Computed values

We ran PBEsol on HSE06 bands+SOC on tetragonal ordered AlP0.5As0.5 (P-4m2) (at 2 gigapascals) (remark: doubtful) and found that its hole mobility at 300 K (along c) is 155.4 cm²/(V s).
We ran PBEsol on HSE06 bands+SOC on SiGe (P-6m2) and found that its hole mobility at 300 K (along c) is 2060 cm²/(V s).
When CuPt-ordered In0.5Al0.5P is calculated with PBEsol on HSE06 bands+SOC (remark: doubtful), the hole mobility at 300 K (along c) is 60.19 cm²/(V s) and the hole mobility at 300 K (along the stress) is 60.19 cm²/(V s).
When Mg2STe (P3m1) is calculated with PBEsol on HSE06 bands+SOC (remark: doubtful), the hole mobility at 300 K (along c) is 1.336 cm²/(V s).